First-principles data

r2SCAN+rVV10 predicts that HfCl4 adsorbed on a full inhibitor layer of 1,3-diisopropylimidazol-2-ylidene (bound by IiPr → IiPr*; 1.3 per nm²), less one molecule per cell, on clean Cu(111) (A = 1.48 nm² per cell) has a shortest distance from the molecule's Cl to the surface's Cu of 2.40 Å, a shortest distance from the molecule's Hf to the surface's Cu of 2.72 Å, a height of the precursor's Hf above the undisturbed layer's top heavy atom of -2.2 Å and a net Bader charge of the adsorbed molecule of -0.35 e.